crystal & symmetry & functional & result \\
\hline
ZrFe3Ge2 & P63/mmc & r²SCAN & unscreened free-electron (Drude) plasma energy 3.36 eV; lowest principal unscreened plasma frequency 2.91 eV; lowest plasmon energy 17.97 eV; plasmonic FOM (−Re ε/Im ε) at 633 nm 0.23; solar absorptivity of the opaque material 43 %; visible light transmittance of a 10 nm film 26 % \\
tetragonal La$_{2}$Ir$_{3}$PtGa$_{4}$ & P$\bar{4}$m2 & r²SCAN & unscreened free-electron (Drude) plasma energy 3.92 eV; lowest principal unscreened plasma frequency 3.06 eV; lowest plasmon energy 14.14 eV; solar absorptivity of the opaque material 42 %; visible light transmittance of a 10 nm film 24 %; spectral extent of optical hyperbolicity 0.00 eV \\